| compound | symmetry | method | static dielectric constant ε0 |
|---|---|---|---|
| Ca2BiCl | R-3m, #166 | r2SCAN+rVV10 | 23 |